{"compound": "amorphous In-Ga-Zn oxide (In:Ga:Zn = 1:3:2)", "system": "Zn atom (bonded to 4 O and 1 H; to 4 O without the defect; 1.91 Å from the defect) at interstitial H (charge -1; as H on metal; nearest metals In at 1.7 Å, Zn at 1.9 Å, Ga at 2.3 Å, Ga at 2.9 Å and In at 3.3 Å)", "method": "HSE06 on r2SCAN geometries", "remark": "such values missed their lab check; a learned potential made the glass; usually not the lowest form at this charge", "quadrupole coupling C_Q of ⁶⁷Zn [MHz]": -23.6}
{"compound": "reduced-density amorphous InGaZnO4 (ρ = 4.75 g cm⁻³)", "system": "Zn atom (bonded to 4 O at 1.90 to 2.17 Å), quenched structure 8, no defects", "method": "HSE06 on r2SCAN geometries", "remark": "such values missed their lab check; a learned potential made the glass", "quadrupole coupling C_Q of ⁶⁷Zn [MHz]": 34.8}
{"compound": "a-In-Zn-O (cation ratio In:Zn = 1:1)", "system": "Zn atom (bonded to 5 O at 1.98 to 2.14 Å), quenched structure 2, no defects", "method": "HSE06 on r2SCAN geometries", "remark": "such values missed their lab check; a learned potential made the glass", "quadrupole coupling C_Q of ⁶⁷Zn [MHz]": 14.0}
{"compound": "a-In-Zn-O (cation ratio In:Zn = 1:3)", "system": "Zn atom (bonded to 4 O at 1.90 to 2.06 Å), quenched structure 1, no defects", "method": "r2SCAN with semicore states", "remark": "such values missed their lab check; a learned potential made the glass", "quadrupole coupling C_Q of ⁶⁷Zn [MHz]": 27.3}
{"compound": "amorphous In-Ga-Zn oxide (In:Ga:Zn = 2:1:2)", "system": "Zn atom (bonded to 4 O; 3.82 Å from the defect) at an O vacancy (charge +2; the missing O was bonded to 1 In and 3 Zn; nearest metals Zn at 1.8 Å, Zn at 2.7 Å, In at 3.1 Å, Zn at 3.5 Å and Ga at 3.6 Å)", "method": "r²SCAN", "remark": "such values missed their lab check; a learned potential made the glass; includes a lasting rearrangement of the glass", "quadrupole coupling C_Q of ⁶⁷Zn [MHz]": 19.7, "field-gradient asymmetry η": 0.49}
{"compound": "a-InGaZnO (In:Ga:Zn = 4:2:3)", "system": "Zn atom (with a share of the trapped electrons; neighbours O at 1.96, 1.96 and 2.05 Å; nearest metal In at 2.74 Å; 2.91 Å from the defect) at interstitial H (charge -1; as a hydroxyl; nearest metals Zn at 2.3 Å, Ga at 2.5 Å, Zn at 2.6 Å, In at 2.8 Å and Zn at 2.9 Å)", "method": "LAK on r2SCAN geometries", "remark": "such values missed their lab check; a learned potential made the glass; it may ionize in a larger cell; metals trap two of the electrons, and in HSE06 such forms are almost never as stable as charge +1; includes a lasting rearrangement of the glass", "quadrupole coupling C_Q of ⁶⁷Zn [MHz]": -14.2, "field-gradient asymmetry η": 0.28}
{"compound": "a-Ga-Zn-O (cation ratio Ga:Zn = 5:1)", "system": "Zn atom (bonded to 4 O at 1.90 to 2.10 Å), quenched structure 1, no defects", "method": "HSE06 on r2SCAN geometries", "remark": "such values missed their lab check; a learned potential made the glass", "quadrupole coupling C_Q of ⁶⁷Zn [MHz]": 27.4}
{"compound": "a-InGaZnO (In:Ga:Zn = 1:1:4)", "system": "Zn atom (bonded to 3 O and 1 H; to 4 O without the defect; 1.77 Å from the defect) at an O vacancy holding one H (charge +1; as H on metal; the missing O was bonded to 1 In and 3 Zn; nearest metals Zn at 1.7 Å, Zn at 1.9 Å, In at 2.2 Å, Zn at 2.5 Å and Ga at 3.6 Å)", "method": "LAK on r2SCAN geometries", "remark": "such values missed their lab check; a learned potential made the glass", "quadrupole coupling C_Q of ⁶⁷Zn [MHz]": -19.3}
{"compound": "a-InGaZnO (In:Ga:Zn = 5:1:6)", "system": "Zn atom (bonded to 4 O; to 5 O without the defect; 2.36 Å from the defect) at an O vacancy (charge +2; the missing O was bonded to 1 In and 3 Zn; nearest metals Zn at 2.0 Å, In at 2.3 Å, Zn at 2.4 Å, Zn at 2.5 Å and In at 3.6 Å)", "method": "HSE06 on r2SCAN geometries", "remark": "such values missed their lab check; a learned potential made the glass", "quadrupole coupling C_Q of ⁶⁷Zn [MHz]": 26.7}
{"compound": "a-InGaZnO (In:Ga:Zn = 1:1:2)", "system": "Zn atom (bonded to 4 O at 1.83 to 2.21 Å), quenched structure 1, no defects", "method": "r²SCAN", "remark": "such values missed their lab check; a learned potential made the glass", "quadrupole coupling C_Q of ⁶⁷Zn [MHz]": -35.1, "field-gradient asymmetry η": 0.85}
{"compound": "amorphous In-Ga-Zn oxide (In:Ga:Zn = 1:3:6)", "system": "Zn atom (bonded to 4 O at 1.92 to 2.01 Å), defect-free, quenched sample 3", "method": "r2SCAN with semicore states", "remark": "such values missed their lab check; a learned potential made the glass; the sign means little, as η is near 1", "quadrupole coupling C_Q of ⁶⁷Zn [MHz]": -14.3}
{"compound": "a-InGaZnO (In:Ga:Zn = 3:1:2)", "system": "Zn atom (bonded to 5 O at 1.95 to 2.22 Å), quenched structure 6, no defects", "method": "r2SCAN with semicore states", "remark": "such values missed their lab check; a learned potential made the glass", "quadrupole coupling C_Q of ⁶⁷Zn [MHz]": -16.8}
{"compound": "a-InGaZnO (In:Ga:Zn = 2:1:1)", "system": "Zn atom (bonded to 4 O at 1.88 to 2.00 Å), quenched structure 4, no defects", "method": "HSE06 on r2SCAN geometries", "remark": "such values missed their lab check; a learned potential made the glass", "quadrupole coupling C_Q of ⁶⁷Zn [MHz]": 16.6}